Crystal & Case & Theory & Remark & Electric quadrupole coupling constant C_Q of the O-17 nucleus [MHz] \\
\hline
glassy InGaZnO$_4$ & O atom (bonded to 2 In, 1 Ga and 1 Zn; 3.19 Å from the defect) at an O vacancy holding two H (charge 0; as two H on metals; the missing O was bonded to 1 In and 2 Ga; nearest metals Ga at 2.0 Å, Ga at 2.0 Å, In at 2.4 Å, Zn at 2.9 Å and Zn at 3.0 Å) & HSE06 on r2SCAN geometries & such values missed their lab check; a learned potential made the glass & -1.80 \\